Calculated properties

DFT (r2SCAN) run on cubic Sc6Sn2C in No. 225, on the lattice of Sc6Sn2O finished: mean density of states in a window of roughly ±0.2 eV centred on E_F = 1.015 states/eV per atom
hybrid DFT (HSE06) run on tetragonal ZrTiCu in No. 129 finished: mean density of states in a window of roughly ±0.2 eV centred on E_F = 0.435 states/eV per atom, Hill-averaged shear modulus G_H = 54.09 GPa, aggregate Young's modulus Y (VRH) = 140.8 GPa, c11 = 187.6 GPa, c12 = 68.64 GPa, c13 = 95.15 GPa
MS-B86bl run on orthorhombic HfTaW2Si2 in No. 42 finished: mean density of states in a window of roughly ±0.2 eV centred on E_F = 0.710 states/eV per atom
r²SCAN+rVV10 run on trigonal ZrW2S2Se4 in No. 164 finished: mean density of states in a window of roughly ±0.2 eV centred on E_F = 0.321 states/eV per atom